DFT results

Within SevenNet-l3i5 (machine-learned potential), orthorhombic Mg3HgS4 (space group Cmmm) (remark: doubtful: the cell is unstable against strain in DFT) is found to have a shear modulus (Hill average) of 27.23 GPa, a Young's modulus (Hill average) of 72.71 GPa, a Poisson's ratio (Hill average) of 0.335, a longitudinal speed of sound in a polycrystal of 5.024 km/s, a transverse speed of sound in a polycrystal of 2.501 km/s and an elastic Debye temperature of 312.2 K.

hexagonal TiSi2C3 (space group P6_3mc) (+3% strain applied along the [0001] axis) was studied in r²SCAN, where its volume equals 11 Å³/atom.

Within BEEF-vdW, TiRh3 (space group Pm-3m) (-3% uniaxial strain along [111]) is found to have a lowest optical phonon at the zone centre (negative if imaginary) of 155.2 cm⁻¹.

orthorhombic zirconium monogermanide (space group Pnma) was studied in HSE, where its density of states within about 0.2 eV of the Fermi level equals 0.171 states/eV per atom.